Calculations on a C adatom dangling bond above a second-layer C, backed by three Si, near the SiO2/4H-SiC interface on the polar faces (0.5 Å into the amorphous SiO2 from interface 1, the Si face, (0001), of 4H-SiC against SiO2, total charge 0, reaction: C• + HF → C-F + H) with LC-ωPBE (remark: one path at one site in one model; the released atom ends up bonded, not free; an end point may not be fully relaxed; not checked against measurements) yield a relative energy of the final state (zero: separated neutral dangling bond and HF gas molecule) of -0.75 eV.